Simulation summary

A C atom (in C4H10Al; bonded to 2 H, C and Al) of reacted AlEt3 (split into C4H10Al (on Hf and O) and C2H5 (on Hf)) on bare monoclinic HfO2(001) (coverage 0.95 per nm²) was studied in r2SCAN+rVV10 (remark: the surface is metastable, as it has a lower form; other products may be lower), where its shortest bond length C-H equals 1.09 Å, its longest bond length C-H equals 1.10 Å, its bond length C-C equals 1.54 Å, its bond length C-Al equals 1.96 Å and its height above the adsorbate-free surface's top heavy atom equals 2.9 Å.